Calculated properties

We ran GGA-PBE on TaC in P3m1 and found that its electronic density of states near the Fermi level (within about 0.4 eV) is 0.396 states/eV per atom.